Calculated properties

crystal  functional  density [g/cm³]  energy above competing phases [meV/atom]  cohesive energy [eV/atom]  states at Fermi level [per eV per atom]  experiment
CaF2-type nickel disilicide  r²SCAN  4.89  -29  5.01  0.27  density 4.83 g/cm³